First-principles data

Mn2SnMoO7 (space group Cm) (-2% biaxial strain in the (001) plane) was studied in LDA (remark: doubtful: the gap is so narrow that the bands may be inverted), where its hole eff. mass (directional harmonic avg.) equals 1.656 mₑ.
Within AM05, scandium orthoniobate (space group Cmmm, orthorhombic) (shear strain of +2.4% between the [100] and [001] directions) is found to have a hole eff. mass (directional harmonic avg.) of 2.188 mₑ, an energy relative to the unstrained structure of 2.552 meV atom⁻¹ and a shear stress component of 2.842 GPa.
zinc blende tin monocarbide (space group F-43m, cubic) was studied in WC (remark: doubtful: the pseudopotential, basis or grid may have caused an error), where its hole eff. mass (directional harmonic avg.) equals 0.261 mₑ.
Within GGA-PBE, lithium calcium orthosilicate (space group I-42m, tetragonal) is found to have a hole eff. mass (directional harmonic avg.) of 2.226 mₑ.
Within WC, Sr2ZrTiO6 (space group P4/mmm, tetragonal) (remark: doubtful) is found to have a hole eff. mass (directional harmonic avg.) of 1.262 mₑ.
schuetteite (Hg3SO6) (space group P3121, trigonal) (ε_biax = +2.4% in the (0001) plane, all other strains zero) was studied in rev-vdW-DF2 (remark: doubtful: the gap is so narrow that the bands may be inverted), where its hole eff. mass (directional harmonic avg.) equals 1.818 mₑ.
In2GaAl2P5 (space group Cm, monoclinic) (under biaxial strain of -1% in the (001) plane) was studied in AM05, where its hole eff. mass (directional harmonic avg.) equals 0.250 mₑ.
NaSb (space group P21/c) (-3% uniaxial strain along [100]) was studied in GGA-PBE, where its hole eff. mass (directional harmonic avg.) equals 0.677 mₑ, its energy relative to the unstrained structure equals 1.682 meV atom⁻¹ and its applied uniaxial stress (σ > 0 for tension) equals -0.526 GPa.
Be2AsI (space group P3m1, trigonal) was studied in PBE+D3(BJ), where its hole eff. mass (directional harmonic avg.) equals 0.418 mₑ, its polycrystalline shear modulus in the Voigt-Reuss-Hill approximation equals 23.15 GPa, its E_Hill equals 57.69 GPa, its elastic modulus C11 equals 130.7 GPa and its elastic modulus C12 equals 42.79 GPa.
Within GGA-PBEsol, Cs2Pb2Cl3Br3 (space group P-4m2, tetragonal) is found to have a hole eff. mass (directional harmonic avg.) of 0.154 mₑ.
Within rVV10, B2NP (space group Amm2, orthorhombic) (1 GPa) (remark: doubtful) is found to have a hole eff. mass (directional harmonic avg.) of 0.489 mₑ.
Within LDA, W4S3Se5 (space group P3m1, trigonal) (ε_biax = +2% in the (0001) plane, all other strains zero) is found to have a hole eff. mass (directional harmonic avg.) of 0.795 mₑ.
Within GGA-PBE, Cs2Au2I3Cl3 (space group Fmm2, orthorhombic) (-2.4% [001] uniaxial strain) is found to have a hole eff. mass (directional harmonic avg.) of 0.229 mₑ and an applied uniaxial stress (σ > 0 for tension) of -0.378 GPa.
Al2YLuO6 (space group Pm, monoclinic) was studied in r²SCAN (remark: doubtful), where its hole eff. mass (directional harmonic avg.) equals 2.117 mₑ.
Within r²SCAN, Cs2Sn2Cl3Br3 (space group P4mm, tetragonal) is found to have a hole eff. mass (directional harmonic avg.) of 0.085 mₑ.
Ga5AlN6 (space group Cm, monoclinic) (under biaxial strain of +4.5% in the (100) plane) was studied in PBEsol+D3(BJ), where its hole eff. mass (directional harmonic avg.) equals 0.367 mₑ.
Within r2SCAN+D3(BJ)-ATM, Hf2ZrSn3N8 (space group P1) (remark: doubtful) is found to have a hole eff. mass (directional harmonic avg.) of 2.826 mₑ.
WMo3S4Se4 (space group Pm, monoclinic) was studied in PBE+D3(BJ), where its hole eff. mass (directional harmonic avg.) equals 0.828 mₑ.
Within r2SCAN+rVV10, SrMgTe2 (space group P4/mmm, tetragonal) is found to have a hole eff. mass (directional harmonic avg.) of 0.285 mₑ.
Within GGA-PBE, Pb2HfTiO6 (space group P4mm, tetragonal) is found to have a hole eff. mass (directional harmonic avg.) of 0.519 mₑ and an E − E(Pmm2) of -4.30 meV atom⁻¹.
Ga5AlP5As (space group Cm, monoclinic) (under biaxial strain of +1% in the (001) plane) was studied in r²SCAN, where its hole eff. mass (directional harmonic avg.) equals 0.256 mₑ.
Mo4Se5Te3 (space group Pm, monoclinic) was studied in rev-vdW-DF2, where its hole eff. mass (directional harmonic avg.) equals 1.403 mₑ.
InAlO3 (space group I4/mcm, tetragonal) was studied in LAK (remark: doubtful), where its hole eff. mass (directional harmonic avg.) equals 2.227 mₑ.
Within r²SCAN, CsKGe2Br6 (space group Pm, monoclinic) (remark: doubtful) is found to have a hole eff. mass (directional harmonic avg.) of 2.580 mₑ.
rock salt silver monobromide (under biaxial strain of +0.5% in the (111) plane) was studied in r²SCAN (remark: doubtful), where its hole eff. mass (directional harmonic avg.) equals 0.577 mₑ. In experiments on unstrained AgBr (Fm-3m), the hole mass is 1.1 m_e (polaron mass, cyclotron resonance).
Ba3ZrTi2O9 (space group Pmm2, orthorhombic) (16 GPa) was studied in RPBE (remark: doubtful), where its hole eff. mass (directional harmonic avg.) equals 1.254 mₑ.
Within GGA-PBEsol, Li2BaTa2O7 (space group I4/mmm) (-0.75% uniaxial strain along [110]) (remark: doubtful) is found to have a hole eff. mass (directional harmonic avg.) of 1.394 mₑ.
B3N2P (space group Imm2, orthorhombic) (+0.8% [100] uniaxial strain) was studied in r²SCAN (remark: doubtful), where its hole eff. mass (directional harmonic avg.) equals 0.376 mₑ.
Sn2Si3C5 (space group R3m, rhombohedral) was studied in GGA-PBEsol, where its hole eff. mass (directional harmonic avg.) equals 0.473 mₑ.
potassium metaniobate (space group Pm-3m, cubic) was studied in vdW-DF-C09 (remark: doubtful), where its hole eff. mass (directional harmonic avg.) equals 1.422 mₑ.
Within LDA, Zn3SeTe2 (space group I-4m2, tetragonal) (+2.4% [001] uniaxial strain) is found to have a hole eff. mass (directional harmonic avg.) of 0.162 mₑ.
Within revTPSS, titanium orthosilicate (space group P2, monoclinic) (under biaxial strain of +3.6% in the (001) plane) (remark: doubtful) is found to have a hole eff. mass (directional harmonic avg.) of 1.964 mₑ.